Crystal, Space group, Case, Functional, Remark, Result
monoclinic V₃LaO₉, P2₁/m, Hᵢ center, r²SCAN with HSE06 band edges, -, unpaired electrons (charge +1) 0.00; unpaired electrons (charge 0) 1
cubic calcium difluoride, Fm3̄m, Vac_F center, r²SCAN with HSE06 band edges, -, unpaired electrons (charge +1) 0.00; unpaired electrons (charge 0) 1; unpaired electrons (charge -1) 0.00
rhombohedral LuRbO₂, R3̄m, Ce_Lu center, r²SCAN with HSE06 band edges, -, unpaired electrons (charge +1) 0.00; unpaired electrons (charge 0) 1
MgO, Fm-3m, interstitial Co, r²SCAN with HSE06 band edges, further charges may be stable, unpaired electrons (charge +3) 4; unpaired electrons (charge +2) 3; unpaired electrons (charge +1) 2; unpaired electrons (charge 0) 1; unpaired electrons (charge -1) 0.00